formula; space group; case; method; remark; ΔE_f [eV atom⁻¹]; lab value
Sb2S3; Pnma, orthorhombic; -; r2SCAN+rVV10; doubtful: it includes the strain energy of another functional's geometry; -0.37; formation enthalpy -36 kcal/mol (298 K)
In5As2Sb3; R3m, rhombohedral; -; PET-MAD-S 1.6 (machine-learned potential); -; -0.27; -
NaLiAl2Si4O12; C2, monoclinic; -; DFT-PBEsol; -; -2.87; -
Mo3CoB3; Cmcm, orthorhombic; -; DFT-PBEsol; -; -0.57; -
InGa3As3Sb; Cm, monoclinic; -; SevenNet-l3i5+D3(BJ) (machine-learned potential); -; -0.21; -
Mo2SSe3; Pmn2_1, orthorhombic; nanosheet, number of layers: 1; PET-OMAD-S+D3(BJ) (machine-learned potential); -; -0.64; -
Mg6SeSTe4; Cm, monoclinic; -; DFT-r2SCAN; -; -1.12; -
In4Ga6ScAlN12; Cm; -; MACE-MPA-0 (machine-learned potential); -; -0.44; -
La3YAl4O12; Im-3m; -; DFT-PBE; -; -3.28; -
HfTi; C2/m, monoclinic; -; DFT-PBE; doubtful: it includes the strain energy of another functional's geometry; 0.05; -
Al5AsP2Sb2; P1, triclinic; -; DFT-PBE; -; -0.38; -
Na2TaNbO6; R3, rhombohedral; -; DFT-r2SCAN; -; -2.86; -
Hf2N2Se; P-3m1, trigonal; -; PET-OMat-S (machine-learned potential); -; -1.71; -
Ca2Bi; I4/mmm, tetragonal; -; PW91; doubtful: it includes the strain energy of another functional's geometry; -0.79; -
Zn2ScInAl2O8; C2/m, monoclinic; -; MACE-MPA-0+D3(BJ) (machine-learned potential); -; -2.56; -
YCI; C2/m, monoclinic; -; DFT (LDA); -; -1.11; -